## α-Ge, Cu at a substitutional site (CuGe), μ_tot(q = 0) = 1 μB, μ_tot(q = -1) = 2 μB
HSE results
remark: the spin is unsure; such values missed their lab check
reorganization energy in charge state 0, from the optimized geometry of charge state -1: 0.04 eV
SHR in charge state 0, from the geometry of charge state -1: 4.8
energy of the effective phonon mode at charge 0, 1D configuration coordinate for the 0/-1 transition: 8 meV
reorganization energy in charge state -1, from the optimized geometry of charge state 0: 0.05 eV
SHR in charge state -1, from the geometry of charge state 0: 8.5
energy of the effective phonon mode at charge -1, 1D configuration coordinate for the 0/-1 transition: 5 meV

## dissociation of adsorbed C2 into 2 C adatoms on Si-terminated CoSi₂(111)
r²SCAN+rVV10//rev-vdW-DF2 results
remark: the same calculation in rev-vdW-DF2 missed its lab check; the saddle has no imaginary mode on a rigid slab; the barrier may be too low, as DFT didn't follow the whole path
ETS − EIS, with the adsorbed reactant as initial state: 2.28 eV